DFT results

Formula; Symmetry; System; measured; Functional; Remark; Result
tetragonal ReMnSr2Si2; #115; -; -; GGA-PBEsol; -; "N(E) within ~0.4 eV of EF 0.738 states/eV per atom; degree of spin polarisation around EF 2.48 %; modulus of rigidity (Hill average) 22.50 GPa; Young's modulus (Voigt–Reuss–Hill average) 51.79 GPa; maximum site-projected spin moment 2.603 μB; polycrystalline Poisson's ratio ν (Hill average) 0.151"
tetragonal Pd5ScAs; #123; Ga substituting for As, 1 in 4; -; r²SCAN; -; substitutional energy -0.45 eV
rhombohedral Pd3SbO8; #166; neutral O self-interstitial, 24-atom cell; -; r²SCAN; -; N(E) within ~0.4 eV of EF 0.365 states/eV per atom
trigonal GaHgTeI; #156; -; -; RS-DDH; -; calculated bandgap 1.61 eV
tetragonal Al5Co4Rh; #123; Ni substituting for Rh, 1 in 4; -; r²SCAN; doubtful; substitutional energy 0.58 eV
rhombohedral Ni3Pt; #166; (10-10) face, 4.5 Å film; -; r²SCAN+rVV10; -; WF 4.87 eV
trigonal Sn2Nb2S7Se; #156; neutral S vacancy defect (site 6 of 7), 36-atom cell, from the pure elements; -; BEEF-vdW; doubtful: it includes the strain energy of another functional's geometry; defect formation energy 2.00 eV
orthorhombic AlMg2Ca3; #65; neutral Al vacancy defect, 36-atom cell, from the pure elements; -; HSE06; doubtful: it includes the strain energy of another functional's geometry; defect formation energy 0.65 eV
SnGeSb4Te8; -; 2D slab; -; WC; -; electron affinity χ 4.34 eV
hexagonal NiCo; #187; -; NiCo (Fm-3m): ordered moment 1.8 μB (for Co, neutron diffraction); vdW-DF2; -; "N(E) within ~0.4 eV of EF 1.087 states/eV per atom; degree of spin polarisation around EF -70.61 %; maximum site-projected spin moment 1.627 μB"
tetragonal VMo2O6; #136; (0 0 1) face, 16.6 Å film; -; AM05; doubtful: the cell's symmetry or starting geometry may have kept it from a lower structure; WF 4.31 eV
Ru2Ni2Cu3; R3m; (11-20) surface, 5.1 Å film; -; GGA-PBEsol; -; "average nearest-neighbor distance ⟨dNN⟩ 2.421 Å; film thickness (nucleus to nucleus) 3.647 Å; min. internuclear distance 2.393 Å"
tetragonal Cu2AgPSe4; #121; (1 0 0) face, 11.4 Å film; -; GGA-PBEsol; -; E_surf 0.44 J/m^2
tetragonal AlAg3La; #107; (1 0 0) face, 4.3 Å film; -; r²SCAN+SOC; doubtful; N(E) within ~0.2 eV of EF 0.773 states/eV per atom
trigonal Ta3Zr2HfN6; #156; Ru substituting for Ta (site 1 of 3), 1 in 12; -; HSE06; doubtful: it includes the strain energy of another functional's geometry; substitutional energy 3.77 eV
trigonal Zn2Cd4Se5Te; #156; P substituting for Se (site 2 of 5), 1 in 15; -; r²SCAN+rVV10; -; substitutional energy 1.95 eV
trigonal Al3Ni2Ru; #164; neutral Al antisite on the Ru site, 36-atom cell, from the pure elements; -; GGA-PBEsol; doubtful; defect formation energy 1.28 eV
monoclinic ZnBa2NSb; #11; -; -; optB88-vdW; -; electron effective mass 0.70 m_e
zinc-blende HgSe; -; Pt substituting for Hg, 1 in 16; -; r²SCAN; -; "lattice constant a 6.152 Å; average distance from the dopant site to its 4 nearest neighbors 2.453 Å; change in average atomic volume -1.503 %"
MoPt4; I4/mmm; -; -; GGA-PBEsol; -; N(E) within ~0.2 eV of EF 1.015 states/eV per atom
monoclinic W6Ta5Hf; #12; neutral Ta vacancy defect (site 2 of 3), 24-atom cell, from the pure elements; -; HSE06; doubtful: it includes the strain energy of another functional's geometry; defect formation energy 5.28 eV
cubic PtFe3; #223; Au substituting for Pt, 1 in 8; -; MS-PBEl; -; "N(E) within ~0.4 eV of EF 0.548 states/eV per atom; degree of spin polarisation around EF -43.86 %; cell spin magnetic moment 71.05 μB; maximum site-projected spin moment 2.849 μB"
MgBaS2; -; thin (001)-oriented layer, about 9 Å thick (on the ordered crystal's own axes), with Pb for the outermost Ba; -; HSE06+BSE; -; "electron–hole binding energy of the lowest direct excitonic state 0.511 eV; excitation energy of the lowest-lying bright excitonic state 1.961 eV"
anatase (TiO2); -; H substituting for O, 2.78% H; undoped TiO2 (anatase, I41/amd): band gap 3.2 eV (bulk); HSE06; -; "calculated largest spacing between adjacent energy levels near the Fermi level 3.575 eV; calculated gap between the highest occupied and lowest unoccupied levels 0.000 eV"
monoclinic Ni3Pt4WMo; #8; -; -; rVV10; doubtful: it includes the strain energy of another functional's geometry; formation energy per atom -0.20 eV atom⁻¹
tetragonal AlB2As3; #119; (1 0 0) face, 8.9 Å film; -; HSE06; doubtful: it includes the strain energy of another functional's geometry; E_surf 1.02 J/m^2
cubic PdRhY2; #225; -; -; r²SCAN+SOC; -; "N(E) within ~0.2 eV of EF 0.481 states/eV per atom; average electron speed at the Fermi level 7.002 10⁵ m/s"
orthorhombic CrB4; #58; -; -; HSE06; -; "N(E) within ~0.4 eV of EF 0.066 states/eV per atom; modulus of rigidity (Hill average) 296.1 GPa; Young's modulus (Voigt–Reuss–Hill average) 668.4 GPa; polycrystalline Poisson's ratio ν (Hill average) 0.129; speed of sound (longitudinal, polycrystalline) 12.54 km s⁻¹; speed of sound (shear waves, polycrystal) 8.187 km s⁻¹"
rhombohedral AlIn6P6Sb; #160; neutral In vacancy defect (site 3 of 6), 42-atom cell, from the pure elements; -; GGA-PBEsol; doubtful: it relaxed to a cell whose proportions differ from the given one's by over 8%; defect formation energy 0.90 eV
monoclinic Ag3Au7; #12; -; -; N12; -; formation energy per atom -0.05 eV atom⁻¹
trigonal AlIn3AsSb3; #156; Sn substituting for Al, 1 in 4; -; r²SCAN+rVV10+SOC; -; N(E) within ~0.4 eV of EF 0.090 states/eV per atom
orthorhombic WNb; #65; (0 1 0) face, 4.5 Å film; -; WC; doubtful: it includes the strain energy of another functional's geometry; E_surf 2.89 J/m^2